Compound  Functional  Sc z-coordinate relative to the top atoms of the clean slab (positive towards vacuum) [angstrom]  off-site relaxation distance of scandium [angstrom]  Minimum Sc–Ir interatomic distance [angstrom]  Minimum Sc–Al interatomic distance [angstrom]  net Bader charge of Sc [e]  Largest atomic displacement in the host lattice [angstrom]
Sc substituting for one Al atom at a depth of 2.2 Å in Al/Ir-terminated IrAl(110)  rev-vdW-DF2  -2.18  0.07  2.58  2.97  1.46  0.15